Calculations on an O atom (neighbours Zn at 1.95 Å (which has 3 O), Zn at 1.95 Å (4 O), In at 2.08 Å (5 O); 3.38 Å from the defect) at an O vacancy (charge 0; the missing O was bonded to 1 In, 1 Ga and 2 Zn; nearest metals In at 1.9 Å, Zn at 2.0 Å, Zn at 2.2 Å, Ga at 2.3 Å and Zn at 3.6 Å) in amorphous InGaZnO<sub>4</sub> with a low mass density of 5.53 g cm⁻³ with LAK ΔSCF on r²SCAN geometries (remark: not checked against measurements; a learned potential made the glass) yield an O 1s XPS binding energy shift vs. the mean over O atoms in the defect-free film of -0.92 eV.